With DFT (PBE), we obtain for Ru3Ni (space group P-6m2) (+2% biaxial strain in the (0001) plane) a lowest zone-centre optic mode frequency (negative when imaginary) of 124.0 cm^-1.

With GW (G₀W₀@PBE), we obtain for HfSSe (space group P3m1) a calculated VBM–CBM gap of 1.50 eV.

Calculations on LiNbO2 (space group P63/mmc) (+0.5% biaxial strain in the (0001) plane) with DFT (PBE) yield a total (electronic + ionic) dielectric constant of 16.3.

With DFT (PBE), we obtain for HfAgGa$_2$ (space group P4/mmm) (-1.5% (001) biaxial strain) a density of electronic states g(E) within roughly 0.2 eV on either side of the Fermi level of 0.329 states/eV per atom, an average v$_F$ of 7.085 10⁵ m/s and a direction-averaged in-plane stress σ$_{ip}$ (positive for tension) of -2.759 GPa.